Calculated properties

When a (001) film of LaIrGe2 (≈9 Å thick, Ir → Ni substitution at the outermost Ir sites) is calculated with HSE, the density of states within about 0.2 eV of the Fermi level is 0.363 states/eV per atom.

We ran HSE on neutral N in an interstitial position (N_i) in BaSr (P63/mmc, No. 194) (periodic cell with 36 atoms) and found that its density of states within about 0.4 eV of the Fermi level is 1.182 states/eV per atom.